At the PBE level, gold on the palladium site (AuPd) in Pt5PdSi3 in C2, #5 (1 out of 4) shows a lattice parameter a of 12.76 angstrom, a unit-cell parameter b of 5.605 angstrom, a c of 4.128 angstrom, an average bond length at the dopant site (10 nearest neighbors) of 2.757 angstrom and an atomic volume change ΔΩ/Ω_0 of 0.724 %.
According to rev-vdW-DF2, a neutral H interstitial in WMo3Se5Te3 in P3m1 (36-atom cell) (remark: doubtful) has a net spin magnetisation per cell of 0.247 μ_B and a largest local spin magnetic moment μ_spin of 0.057 μ_B.
According to r2SCAN+rVV10, the (010) surface of InGaAlP3 in Imm2, #44 (thickness t = 7.9 Å) has an electron affinity (EA) of 4.18 eV.
At the HSE06 level, P substituting for Se (site 1 of 3) in Cd4ZnSe5 in I-4m2 (10% P) (remark: doubtful: the k-mesh, or the interpolation on it, may be too coarse) shows a computed max. energy gap near E_F of 1.347 eV, a net spin magnetisation per cell of 0.000 μ_B and a largest local spin magnetic moment μ_spin of 0.000 μ_B.
According to SevenNet-l3i5 (machine-learned potential), Al6GaBP8 in F-43m, #216 has a bulk elastic modulus of 95 GPa.
According to PBEsol, V4Fe4Bi3As in P-43m has a mean atomic volume of 15.9 A^3/atom.
At the PET-OMat-S (machine-learned potential) level, Ta3Nb3P2N4 in P1, #1 shows a bulk elastic modulus of 246 GPa.
According to PBE+D3, GaAlO3 in R3c has a heat of formation of -2.45 eV per atom.
According to r2SCAN+rVV10, bcc Ta has a density of states within about 0.4 eV of the Fermi energy of 1.225 states/eV per atom.
At the PBEsol level, L10 CoNi in P4/mmm, #123 shows a lattice parameter a of 2.427 angstrom, a c of 3.531 angstrom, a density of 9.393 g cm⁻³, a ⟨d_NN⟩ of 2.427 angstrom and a shortest interatomic distance of 2.427 angstrom.
According to PBE0@PBE, the (0001) surface of alpha-quartz BeF2 in P3_121, #152 (thickness t = 12.2 Å) has an electron affinity (EA) of 1.76 eV.
When Sb2S3 (stibnite, Pnma) is measured, the density is 4.5 g/cm³. According to PBE+D3(BJ), Sb2S3 in C2/m, #12 has a lattice parameter a of 14.00 angstrom, a unit-cell parameter b of 3.793 angstrom, a c of 8.972 angstrom, a density of 4.758 g cm⁻³, a ⟨d_NN⟩ of 2.510 angstrom and a conventional unit cell angle β of 95.60 °.
At the LDA level, CuPt-ordered Ga0.5Al0.5As in R3m, #160 shows a heat of formation of -0.39 eV per atom.
According to PBE, a neutral beryllium antisite on the nickel site (BeNi) (12-fold site) in BeNi3Al2 in Cmmm, #65 (24-atom simulation cell) has a density of states within about 0.4 eV of the Fermi energy of 0.423 states/eV per atom.
At the WC level, InGa2Al3P6 in P1, #1 shows a computed E_g of 1.35 eV.
According to LDA, the (10-10) surface of Hf2CH in R-3m, #166 (thickness t = 3.8 Å) has a vacuum work function of 3.54 eV.